compound	symmetry	system	method	remark	result	experiment
Sb8S6Te5Se	Pm	-	r2SCAN+D3(BJ)	-	nearest-neighbor distance averaged over Se atoms 2.593 Å; nearest-neighbor distance averaged over Te atoms 2.866 Å	-
ZnGeO2	-	sheet	PBE	-	calculated band-gap energy 1.75 eV	-
Ga3AlN4	P3m1	-	PBE0@PBE	-	calculated band-gap energy 4.34 eV	Al0.25Ga0.75N (alloy): optical gap 4.2 eV (film, nanostructure, 10 K, approximate absorption edge, waveguide layer in GaN quantum dot heterostructure, photoluminescence excitation)
Pd2Pt2Al3Ge	P1	-	PBE	doubtful: it includes the strain energy of another functional's geometry	formation energy from the elements -0.81 eV/atom	-
Au4Ga2Sn4BiSb	P-42m	-	PBE	-	calculated band-gap energy 0.00 eV	-
beta-trisilicon tetranitride	-	carbon substituting for nitrogen (site 1 of 2), 1 in every 24 substituted	PBE	-	net spin magnetic moment per cell 1 μ_B; max. atomic spin moment m_s 0.776 μ_B	-
MoN	P63/mmc	Mn substituting for Mo (site 1 of 2), 1 in 16	PBE	-	cell length a 2.857 Å; unit cell dimension c 11.38 Å; doped-site bond distance d_avg, averaged over the 6 nearest neighbours 2.174 Å; atomic volume change ΔΩ/Ω_0 -0.536 %	-
fcc ruthenium metal	-	-	PBE	-	near-Fermi-level density of states (DOS, window half-width ≈ 0.4 eV) 1.013 states/eV per atom	-
Ga4AlSb5	Imm2	(1 0 0) surface plane, t_film = 8.7 Å	PBEsol+D3	-	electron affinity 3.99 eV	-
NbN (niobium mononitride)	I4_1md	(1 1 0) surface plane, t_film = 7.2 Å	HSE06@PBE	-	calculated minimum direct band gap 0.456 eV	-
MnFe2Ni3	P2/m	(0 0 1) surface plane, t_film = 18.2 Å	PBEsol	-	near-Fermi-level density of states (DOS, window half-width ≈ 0.2 eV) 1.056 states/eV per atom; spin polarisation near the Fermi level -0.13 %; max. atomic spin moment m_s 2.819 μ_B	-
C49 zirconium disilicide	-	(0 0 1) surface plane, t_film = 5.5 Å	PBEsol	-	workfunction 4.31 eV	ZrSi2 (Cmcm): work function 3.95 eV